Simulation summary

compound, space group, theory, average volume per atom [A^3/atom]
In2AlAs3, I-4m2, r²SCAN+rVV10, 26.2
ScTaO4, C2/m, r2SCAN, 13.7
Sc4Zr3Ta4C8, C2/m, r2SCAN, 15.1
CsSc4As2Te3, P-6m2, r²SCAN+rVV10, 26.5